First-principles data

DFT-r2SCAN run on MgO6Pb2Te (#225) finished: net magnetic moment μ = 0.0 μB per atom
r²SCAN+rVV10 run on TiTeI (P21/m) (remark: the magnetic order is undecided) finished: net magnetic moment μ = 0.3 μB per atom
r²SCAN+rVV10 run on AuClTe2 (#63) finished: net magnetic moment μ = 0.0 μB per atom
HSEsol run on Cl4S2Te2Ti3 (#10) finished: net magnetic moment μ = 0.0 μB per atom
DFT-r2SCAN run on LiY2PO6 (P21/c) finished: net magnetic moment μ = 0.0 μB per atom
DFT-r2SCAN run on As3Hg4K (#166) finished: net magnetic moment μ = 0.0 μB per atom
DFT-r2SCAN run on Au2Ga3Sn (#224) finished: net magnetic moment μ = 0.0 μB per atom
r²SCAN+U run on Na2O6TcW (#13) finished: net magnetic moment μ = 0.0 μB per atom
DFT-r2SCAN run on B2C2Mg (#51) finished: net magnetic moment μ = 0.0 μB per atom
DFT-r2SCAN run on AlCuPt2 (#225) finished: net magnetic moment μ = 0.0 μB per atom
r²SCAN+U run on MnF3 (manganese(III) fluoride) (#140) finished: net magnetic moment μ = 1.0 μB per atom
DFT-r2SCAN run on CrPZr (#62) finished: net magnetic moment μ = 0.0 μB per atom
DFT-PBEsol run on Be5Mn9Si13 (#107) finished: net magnetic moment μ = 0.0 μB per atom
DFT-r2SCAN run on CuIr2Zr (#123) finished: net magnetic moment μ = 0.0 μB per atom
r²SCAN+U run on Ba2GdWO6 (C2/m) finished: net magnetic moment μ = 0.0 μB per atom
DFT-r2SCAN run on Cs4CuO4 (#114) (remark: the magnetic order is undecided) finished: net magnetic moment μ = 0.3 μB per atom